- U₂CoS₅ (C2/c), (001) biaxial strain, ε = +3%: r2SCAN net magnetization 0.62 Bohr magnetons per atom
- MnNiV₂O₇ (C2): r2SCAN (remark: not the ground state) cell length a 6.347 Å, unit-cell parameter b 8.553 Å, cell parameter along the c axis 4.975 Å, mass density 4.123 g/cm3, mean NN distance 1.774 Å, cell angle beta (conventional cell) 102.4 °